C2GaGeHf4 (P-6m2); HSE; D(E) averaged from about 0.4 eV below to about 0.4 eV above E_F: 0.266 states/eV per atom
Co2Ge4NbNi2W3 (Pm); GGA-PBEsol; D(E) averaged from about 0.4 eV below to about 0.4 eV above E_F: 0.644 states/eV per atom; energy relative to the composition-weighted average of NbW3Ni4Ge4 and NbW3Co4Ge4 in their Pm forms: 9.762 meV per atom